Simulation summary

With MACE-MPA-0 (machine-learned potential), we obtain for tetragonal SnTi<sub>2</sub>PbO<sub>6</sub> [#123] a ΔH<sub>f</sub> of -2.39 eV/atom.
Calculations on Pt6Ge2Si [P-6] with MACE-MPA-0 (machine-learned potential) yield a ΔH<sub>f</sub> of -0.44 eV/atom.
Calculations on Ge2As2STe4 [R3m] (-1% biaxial strain in the (0001) plane) with rev-vdW-DF2 yield a volume of 26.4 A^3/atom.
Calculations on PtCo2Si6 [Immm] with DFT-PBE yield a volume of 13.9 A^3/atom.
With B3LYP, we obtain for tetragonal Bi<sub>2</sub>MnSr [#119] a total magnetic moment per atom of 0.00 Bohr magnetons per atom.
Calculations on orthorhombic In<sub>3</sub>YN<sub>4</sub> [#47] with DFT-r2SCAN yield a theoretical minimum direct energy gap of 0.392 eV.
Calculations on rhombohedral CoMn<sub>3</sub>N [#160] with DFT-PBE yield a total magnetic moment per atom of 0.97 Bohr magnetons per atom.
Calculations on orthorhombic WHfSi<sub>4</sub> [#22] with DFT (LDA) yield a ΔH<sub>f</sub> of -0.46 eV/atom.
With HSE06@PBE, we obtain for an ultrathin sheet of CaH<sub>2</sub>O<sub>2</sub> (+3% biaxial strain in its plane) an electron affinity χ of 1.04 eV.
Calculations on hexagonal BaTiO3 [P63/mmc] (-2% uniaxial strain along [0001]) with rigid-ion Morse (force field) yield a strain energy of 4.811 meV per atom and a uniaxial stress (+ tensile, − compressive) of -5.805 GPa.
With MS2, we obtain for triclinic WCuO<sub>4</sub> [#2] (+3% biaxial strain in the (010) plane) a total magnetic moment per atom of 0.17 Bohr magnetons per atom.
With DFT-PBE, we obtain for ZrVPt2Si2 [Pmn21] (spins ferromagnetic) a volume of 15.5 A^3/atom.